According to r2SCAN+rVV10, a Sn atom (in C5H14NOSn; bonded to O, C and N, and to 2 O of the surface) of the adsorbed product of the step O-Sn(iPr)(NMe2)2* + H2O → O-Sn(iPr)(NMe2)(OH)* + HNMe2 (earlier: Sn(iPr)(NMe2)3 binds at O-H and loses NMe2 as HNMe2) on amorphous InGaZnO4 with 6.9 OH per nm² (coverage 0.86 per nm²) (remark: one small patch, and a learned potential made the glass; the surface is metastable, as it has a lower form; the product may have lower forms) has a bond length Sn-O of 2.02 Å, a bond length Sn-C of 2.16 Å, a bond length Sn-N of 2.23 Å, a shortest bond length Sn-O (to the surface) of 2.08 Å, a longest bond length Sn-O (to the surface) of 2.09 Å and a height above the adsorbate-free surface's top heavy atom of 0.7 Å.